First-principles data

compound	space group	system	theory	remark	result
Y4SnSbS2	P2/m	-	r²SCAN	-	electronic DOS in a window of about ±0.2 eV centered on the Fermi energy 0.289 states/eV per atom; modulus of rigidity (Hill average) 43.57 GPa; E_Hill 108.4 GPa; Hill-averaged Poisson ratio 0.244; aggregate compressional wave velocity VP 4.901 km/s; shear sound speed (polycrystalline) 2.853 km/s
Co2NiCuAl4	Pmm2, orthorhombic	-	HSE06	-	electronic DOS in a window of about ±0.2 eV centered on the Fermi energy 0.170 states/eV per atom; modulus of rigidity (Hill average) 105.8 GPa; E_Hill 263.5 GPa; Hill-averaged Poisson ratio 0.246; aggregate compressional wave velocity VP 7.140 km/s; shear sound speed (polycrystalline) 4.146 km/s
Sr4PdAu3	Pmm2, orthorhombic	[001] axis strained uniaxially by -0.75%	TM	doubtful	electronic DOS in a window of about ±0.2 eV centered on the Fermi energy 0.496 states/eV per atom
Zr2Fe2Cu	C2/c, monoclinic	-	BLYP	-	electronic DOS in a window of about ±0.2 eV centered on the Fermi energy 1.039 states/eV per atom
Nb3B4	Immm	+2.4% uniaxial strain along [100]	r²SCAN	-	electronic DOS in a window of about ±0.2 eV centered on the Fermi energy 0.276 states/eV per atom; ΔE vs. the undeformed cell 9.087 meV/atom; uniaxial stress (+ tensile, − compressive) 11.51 GPa
CrMnAs2	Pmn21, orthorhombic	-	PBEsol	-	electronic DOS in a window of about ±0.2 eV centered on the Fermi energy 0.511 states/eV per atom; spin polarisation in the vicinity of the Fermi level -28.91 %; modulus of rigidity (Hill average) 97.01 GPa; E_Hill 240.7 GPa; largest atomic spin magnetic moment 2.092 Bohr magnetons; Hill-averaged Poisson ratio 0.241
Ca4SiGe3	Cm	on the lattice of Sr4SiGe3	r²SCAN	-	electronic DOS in a window of about ±0.2 eV centered on the Fermi energy 0.376 states/eV per atom; modulus of rigidity (Hill average) 24.05 GPa; E_Hill 53.93 GPa; Hill-averaged Poisson ratio 0.121; aggregate compressional wave velocity VP 4.342 km/s; shear sound speed (polycrystalline) 2.850 km/s
Pt2Mo-type VNi2	Immm	-	PBEsol	-	electronic DOS in a window of about ±0.2 eV centered on the Fermi energy 0.849 states/eV per atom; mean carrier speed at the Fermi energy 3.507 10⁵ m/s
PtAgSn6	R-3, rhombohedral	-	PBEsol	-	electronic DOS in a window of about ±0.2 eV centered on the Fermi energy 0.446 states/eV per atom
AgCuPS4	I-4, tetragonal	+1.5% equibiaxial strain in (001), other strain components zero	LDA	doubtful: the average over energy may be far from the value at the Fermi level itself, and can even change the other way	electronic DOS in a window of about ±0.2 eV centered on the Fermi energy 0.619 states/eV per atom
UNiSn2	P4/nmm, tetragonal	-	r²SCAN+SOC	not the ground state	electronic DOS in a window of about ±0.2 eV centered on the Fermi energy 0.863 states/eV per atom; largest atomic spin magnetic moment 2.147 Bohr magnetons; maximum absolute site-resolved orbital moment m_orb 1.172 Bohr magnetons
Co5Ni	Cmmm, orthorhombic	[100] axis strained uniaxially by +1.6%	HSEsol	-	electronic DOS in a window of about ±0.2 eV centered on the Fermi energy 0.330 states/eV per atom; spin polarisation in the vicinity of the Fermi level -42.30 %; largest atomic spin magnetic moment 2.075 Bohr magnetons; ΔE vs. the undeformed cell 0.899 meV/atom; uniaxial stress (+ tensile, − compressive) 1.806 GPa
Zr2PbP	P63/mmc, hexagonal	-	LAK	doubtful: the average over energy may be far from the value at the Fermi level itself, and can even change the other way	electronic DOS in a window of about ±0.2 eV centered on the Fermi energy 0.708 states/eV per atom
Ag2AuIn4	C2/m, monoclinic	-	PBEsol	-	electronic DOS in a window of about ±0.2 eV centered on the Fermi energy 0.392 states/eV per atom
GeSbTe3	R3m, rhombohedral	-	vdW-DF2	-	electronic DOS in a window of about ±0.2 eV centered on the Fermi energy 0.521 states/eV per atom
ScCd2TaO6	P4/mmm, tetragonal	-	AM05	-	electronic DOS in a window of about ±0.2 eV centered on the Fermi energy 0.178 states/eV per atom
disilver sulfide	C2/m, monoclinic	using the In2S cell parameters	BEEF-vdW	-	electronic DOS in a window of about ±0.2 eV centered on the Fermi energy 0.151 states/eV per atom
ZrTiIr6	Fm-3m, cubic	+1.6% strain along [001], no Poisson relaxation	PBEsol	-	electronic DOS in a window of about ±0.2 eV centered on the Fermi energy 0.738 states/eV per atom; ΔE vs. the undeformed cell 4.933 meV/atom; uniaxial stress (+ tensile, − compressive) 6.892 GPa
Mg2Ge3	C2/m, monoclinic	-	PBEsol	-	electronic DOS in a window of about ±0.2 eV centered on the Fermi energy 0.439 states/eV per atom
Cr2SnC	R3m	-	rMS-RPBEl	-	electronic DOS in a window of about ±0.2 eV centered on the Fermi energy 0.650 states/eV per atom; mean carrier speed at the Fermi energy 2.593 10⁵ m/s; spin polarisation in the vicinity of the Fermi level 34.84 %; largest atomic spin magnetic moment 2.309 Bohr magnetons
BaRh3Zn2	P6/mmm	-2.4% biaxial strain in the (0001) plane	LDA	doubtful: the average over energy may be far from the value at the Fermi level itself, and can even change the other way	electronic DOS in a window of about ±0.2 eV centered on the Fermi energy 1.093 states/eV per atom
In3GaN3Sb	Amm2, orthorhombic	-	r²SCAN	-	electronic DOS in a window of about ±0.2 eV centered on the Fermi energy 0.103 states/eV per atom; modulus of rigidity (Hill average) 34.75 GPa; E_Hill 92.43 GPa; Hill-averaged Poisson ratio 0.330; aggregate compressional wave velocity VP 4.607 km/s; shear sound speed (polycrystalline) 2.322 km/s
YbScRh2Te2	P-4m2	+0.5% biaxial strain in the (001) plane	r²SCAN-L	-	electronic DOS in a window of about ±0.2 eV centered on the Fermi energy 0.580 states/eV per atom; ΔE vs. the undeformed cell 0.463 meV/atom; mean in-plane stress σ∥ (positive = tensile) 0.819 GPa
ScMnC2	P4/nmm, tetragonal	-	PBEsol	-	electronic DOS in a window of about ±0.2 eV centered on the Fermi energy 0.582 states/eV per atom; spin polarisation in the vicinity of the Fermi level 6.43 %; modulus of rigidity (Hill average) 90.05 GPa; E_Hill 235.5 GPa; elastic stiffness c11 297.6 GPa; elastic stiffness c12 173.8 GPa